Calculated properties

HISS gives interstitial Si in 3C-SiC (space group F-43m) (net spin 1 μB at charge +1 and 0 μB at charge 0) (remark: one charge is never the lowest (negative U); this method missed its lab check) a transition level above valence band (+1/0) of 1.90 eV and a transition level below conduction band (+1/0) of 0.85 eV.
harmonic transition-state theory on rev-vdW-DF2 predicts that IrCl(CO)3* → Ir(CO)3* + Cl* on Ir(111) precovered with 5.8 CH3/nm² (1.03 nm² cell) (remark: this method missed its lab check on clean surfaces' barriers; an adsorbed state may be short-lived; no saddle, as the path falls straight to the products; may be too fast, as any rise to the separated fragments isn't counted) has a log10 of the forward rate constant in s⁻¹ (200 °C) of 11.4, a log10 of the forward rate constant in s⁻¹ (300 °C) of 11.6 and a log10 of the forward rate constant in s⁻¹ (400 °C) of 11.8.
DFT (r2SCAN) predicts that a Ga atom (bonded to 4 O; 3.73 Å from the defect) at interstitial H (charge +1; as a hydroxyl; nearest metals Ga at 2.6 Å, In at 2.7 Å, In at 2.7 Å, Ga at 3.0 Å and Zn at 3.4 Å) in amorphous InGaZnO4 (a-InGaZnO4) (remark: not checked against measurements; a learned potential made the glass; includes a lasting rearrangement of the glass; without the cell's charged background, about 0.2 eV higher per unit of positive charge; with the core hole its sign may differ) has an initial-state Ga 1s binding-energy shift (relative to its element's mean in the defect-free film) of -0.20 eV and an initial-state Ga 1s binding-energy shift (relative to the same atom without the defect) of -0.07 eV.
ωB97M-V/SMD//B3LYP-D4 predicts that the aqueous cleavage of the Mo-O bond of MoO2(OH)-OMoO2OH (a cluster model of MoO3) by H3PO4 (no further explicit waters, etchant at 1 mol/L, a path on which the metal first binds the new group) (remark: this method missed its lab check; includes the metal's uptake of water; the metal may hold too few waters; forms with a further bridge, which can be much lower, were left out) has an electronic energy of the reactant complex relative to the separated reactants of -55.2 kJ/mol, an electronic energy of the first transition state relative to the separated reactants (Mo-O forms) of -50.9 kJ/mol, an electronic energy of the first intermediate relative to the separated reactants (with the bond whole and a new group other than water on the metal) of -73.3 kJ/mol, an electronic energy of the second transition state relative to the separated reactants (H transfer) of -21.0 kJ/mol, an electronic energy of the second intermediate relative to the separated reactants (with the bond whole and a new group other than water on the metal) of -37.1 kJ/mol and an electronic energy of the third transition state relative to the separated reactants (Mo-O breaks) of -29.6 kJ/mol.
RPBE-D3(0) on r²SCAN+rVV10 geometries predicts that a single S atom with free-standing graphene containing a 21.8° tilt boundary of 5- and 7-membered rings (remark: barely checked against measurements; a lower site may be missing) has a binding energy (at its deepest site, against the free atom, positive if bound) of 1.15 eV and an energy relative to an adatom on the pristine sheet (at its deepest site) of -0.54 eV.
PBEsol on r²SCAN+rVV10 geometries gives a shorted capacitor of tetragonal (P4mm) PbZr0.5Ti0.5O3 (001) between Ni-ended NiAl(001) electrodes (16 cation planes thick, ending in (Zr,Ti)O2 below and PbO above, ordered alloy, CsCl-type NiAl strained to fit the film, abrupt single-domain model, polarized toward the top interface) (remark: the same calculation in HSE06 missed its lab check) an electron barrier (interface that the polarization points away from) of 1.16 eV, an electron barrier (interface that the polarization points toward) of 0.55 eV, a hole barrier (interface that the polarization points away from) of 1.24 eV and a hole barrier (interface that the polarization points toward) of 1.85 eV.
harmonic transition-state theory on r²SCAN+rVV10//rev-vdW-DF2 predicts that the reaction HfCp2N* → HfCp2* + N* on Hf/N-terminated HfN(100) (remark: the same calculation in rev-vdW-DF2 missed its lab check on barriers; the barrier may be far too high, as the path may not begin at the reactant's lowest pose) has a log10 of the backward rate constant in s⁻¹ (300 °C, per site at unit coverages) of 7.7.
hybrid DFT (HSE06) predicts that Cu_Ge in α-quartz GeO2 (remark: a further charge may be stable; this method missed its lab check) has a lowest stable charge of -2 e.
DFT (LDA) gives cation-codoped polar orthorhombic ZrO2 containing Sc (12.5% of cation sites) and W (6.25% of cation sites) (stress-free, one quasi-random Zr26Sc4W2O64 cell, lowest unconstrained path found for polarization reversal in 32 formula units) (remark: not checked against measurements) a switching barrier of 18.2 meV per formula unit.
DFT (r2SCAN) gives the C_O-Ga_In complex in cubic In2O3 (charge +4, C1 symmetry, local vibrational mode: the highest of 3 found about its light atoms, an asymmetric O-C-O stretch) (remark: its lab check passed, but had no case like this; the defect has a further local mode, which wasn't calculated) an isotope shift of the harmonic wavenumber (¹³C in place of ¹²C at the defect's C) of -39.0 cm-1 and an isotope shift of the harmonic wavenumber (¹⁸O in place of ¹⁶O at an O 1.27 Å from the defect's C) of -15.0 cm-1.
PBE0-D3(BJ)/SMD//B3LYP-D4 predicts that aqueous Si-O scission with HF as the etching species (Si(OH)2F-OSi(OH)3 cluster for SiO2) (4 further explicit waters, etchant at 1 mol/L, associative path) (remark: this method missed its lab check) has a Gibbs energy of the reactant complex relative to the separated reactants (25 °C) of 4.4 kJ/mol, a Gibbs energy of the first transition state relative to the separated reactants (Si-F forms, 25 °C) of 36.6 kJ/mol, a Gibbs energy of the first intermediate relative to the separated reactants (adduct, 25 °C) of 16.2 kJ/mol, a Gibbs energy of the second transition state relative to the separated reactants (H transfer, 25 °C) of 36.0 kJ/mol, a Gibbs energy of the second intermediate relative to the separated reactants (adduct, 25 °C) of 35.1 kJ/mol and a Gibbs energy of the third transition state relative to the separated reactants (Si-O breaks, 25 °C) of 42.5 kJ/mol.
r²SCAN+rVV10 on rescaled rev-vdW-DF2 geometries gives subsurface interstitial S under the stepped Rh(211) surface (1.4 S atoms/nm², most stable site 2.15 to 4.3 Å deep) (remark: the same calculation in rev-vdW-DF2 missed its lab check on pure metals; the slab may have a lower magnetic state; metastable, as a structure with a displaced host atom lies lower) an absorption energy (S taken from gaseous H2S minus H2, negative if exothermic) of 2.01 eV and an energy relative to S on the surface of 4.79 eV.
HISS predicts that B in the Ge dangling-bond site backed by two Ge and one O, near the interface between GeO2 and Ge(001) (0.8 Å into the Ge from interface 1) (remark: one site in one model; shallow levels aren't counted) has a stable charge across the gap of Ge of 0.00 e.
RPBE//rev-vdW-DF2 gives CH3CH2CH3 on Si/Ti-terminated Ti5Si3(0001) (remark: the same calculation in rev-vdW-DF2 missed its lab check; the program warned about an electronic state) an adsorption energy (negative if bound) of 0.24 eV and a formation energy (against CH4(g) and H2(g)) of 1.84 eV.
hybrid DFT (HSE06) gives near-interface C_O plus F in an a-SiO2/a-InGaZnO4 stack (1.7 Å into the amorphous InGaZnO4 from interface 1) (remark: one site in one model; one charge is only metastable; the passivant doesn't stay bonded at the defect; includes a wider rearrangement of the stack; an unsure charge correction; this method missed its lab check) a transition level above valence band of amorphous InGaZnO4 (+5/+4) of 4.36 eV and a transition level above valence band of amorphous InGaZnO4 (+3/+2) of 4.56 eV.
hybrid DFT (HSE06) gives Fe on Ga's site next to interstitial N in wurtzite GaN (space group P63mc) (in its lowest form at each charge) (remark: not checked against measurements) a lowest principal value of the elastic dipole (positive if it expands the crystal) (charge -1, Fermi level at the valence band top) of 10.2 eV, a middle principal value of the elastic dipole (positive if it expands the crystal) (charge -1, Fermi level at the valence band top) of 12.4 eV and a highest principal value of the elastic dipole (positive if it expands the crystal) (charge -1, Fermi level at the valence band top) of 15.6 eV.